Calculated properties

At the RPBE level, C at the Σ3 (112)[1-10] symmetric tilt grain boundary (coherent twin) in bcc Mo (1.37 solutes per nm² of boundary) (remark: the same calculation in r2SCAN missed its lab check) shows a segregation energy from its most stable site in bulk Mo (negative if bound) (most stable site) of -1.23 eV.